Calculated properties

a Ga dangling bond (backed by two As and one O) near the interface of Al2O3 on cation-terminated In0.5Ga0.5As(001), 0.5 Å into the In0.5Ga0.5As from interface 1, the upper cation-terminated (001) face of In0.5Ga0.5As against Al2O3, total charge 0, reaction: among the atoms of Ga• + NH3, a step that breaks N-H and forms Ga-H and Al-O
functional: LC-ωPBE
remark: one path at one site in one model; an end point may not be fully relaxed; the path dips below its end; the products have a lower arrangement; not checked against measurements
energy of the final state relative to the neutral dangling bond alone and NH3 in the gas: 0.92 eV

Si DB backed by three O atoms near the Si0.75Ge0.25(001)/SiO2 interface, Si0.75Ge0.25 strained to Si, 3.6 Å into the amorphous SiO2 from interface 2, total charge 0, reaction: Si• + NH3 → Si-NH2 + H
functional: HISS
remark: one path at one site in one model; the bonds that change differ from those named; the products have a lower arrangement; not checked against measurements
energy of the final state relative to the neutral dangling bond alone and NH3 in the gas: -0.19 eV